First-principles data

When a substrate-free film of 8 cation planes cut parallel to (100) from a halite-type GaN crystal (Fm-3m) (double-sided adsorption, 2 HF per side per (2×2) cell of 36 Å²) is calculated with PBEsol on r²SCAN+rVV10 geometries (remark: not checked against measurements), the energy of the crystal that it was cut from relative to the bulk wurtzite (P63mc) phase is 873.2 meV per cation.
When polar orthorhombic (Pca21) Hf0.75Zr0.25O2 with Ge on 3.12% of the cation sites (stress-free, one quasi-random Hf23Zr8GeO64 cell, single domain, axis 1 the long one and 3 along the polarization as counted from fluorite) is calculated with DFT (r2SCAN) (remark: not checked against measurements), the piezoelectric constant e33 is -1.47 C m⁻², the piezoelectric constant e31 is -2.28 C m⁻², the piezoelectric constant e32 is -1.63 C m⁻², the piezoelectric constant e15 is -0.42 C m⁻² and the piezoelectric constant e24 is 0.69 C m⁻².
We ran ωB97X-D3(BJ) on gaseous Co(CO)2(NO)(PMe3)⁻ (doublet, anion of: dicarbonyl(nitrosyl)(trimethylphosphine)cobalt) and found that its Hirshfeld charge on Co is -0.16 e, its lowest sum of C and O Hirshfeld charges within one carbonyl ligand is -0.27 e, its max. signed Hirshfeld charge on one CO ligand is -0.23 e, its Hirshfeld fragment charge, NO is -0.40 e, its Hirshfeld partial charge on PMe3 is 0.05 e and its Hirshfeld N_α − N_β for the Co atom is -0.60.
We ran rev-vdW-DF2 on atomic Si adsorbed on Ir(100) and found that its Bader charge on the adsorbate (net) is 0.86 e, its adsorption-induced work function change at a coverage of one adsorbate per 1.19 nm² is -0.16 eV and its upper end of the adsorbate's harmonic vibrational spectrum is 293 1/cm.